When Ga/Ta-codoped ZrO₂ in the antipolar Pbca phase, 12.5 cation% Ga and 12.5 cation% Ta (stress-free, one quasi-random Zr24Ga4Ta4O64 cell) is calculated with r2SCAN+rVV10 (remark: not checked against measurements), the minimum pseudocubic lattice parameter is 4.978 angstrom, the intermediate pseudocubic lattice parameter is 5.041 angstrom and the longest pseudocubic lattice parameter is 5.200 angstrom. When the carbon–cobalt neutral-atom pair in isolation (lowest electronic state found, the interaction energy over the bare nuclei's repulsion) is calculated with scalar-relativistic r2SCAN (remark: not checked against measurements; r2SCAN's free Co atom has a configuration that isn't the lowest in CCSD(T)), the Coulomb screening function at an internuclear distance of 1.2 Å is -5.59e-05, the Coulomb screening function at an internuclear distance of 1.3 Å is -0.00136 and the Coulomb screening function at an internuclear distance of 1.4 Å is -0.00212. We ran optB88-vdW//rev-vdW-DF2 on an adlayer of CoCp on Co/Si-terminated CoSi(100) (1.56 nm² cell) (remark: not checked against measurements) and found that its adsorbate formation energy averaged over the layer, 0.6 nm⁻², with chemical potentials set by Co(s), CH₄(g) and H₂(g) is 4.28 eV, its adsorbate formation energy averaged over the layer, 1.9 nm⁻², with chemical potentials set by Co(s), CH₄(g) and H₂(g) is 4.29 eV, its adsorbate formation energy averaged over the layer, 2.6 nm⁻², with chemical potentials set by Co(s), CH₄(g) and H₂(g) is 4.30 eV, its adsorbate formation energy averaged over the layer, 3.2 nm⁻², with chemical potentials set by Co(s), CH₄(g) and H₂(g) is 4.68 eV and its adsorbate formation energy averaged over the layer, 3.8 nm⁻², with chemical potentials set by Co(s), CH₄(g) and H₂(g) is 4.95 eV. We ran HSE06 + Boltzmann transport with a constant mean free path on YRh₂Ge₂ (space group I4/mmm) (r2SCAN structure) (remark: the same calculation in r2SCAN missed its lab check; a component's sign depends on the scattering that is assumed) and found that its ordinary low-field Hall coefficient R_H for B ∥ a at 295 K (negative for electrons) is 4.74 ×10⁻¹⁰ m³/C, its initial slope dρ_H/dB of the ordinary Hall resistivity at 295 K for B ∥ c (negative if electron-like) is -0.093 ×10⁻¹⁰ m³/C and its ordinary Hall coefficient R_0 in the weak-field limit at 295 K, averaged over directions (negative for electron-like carriers) is 3.13 ×10⁻¹⁰ m³/C.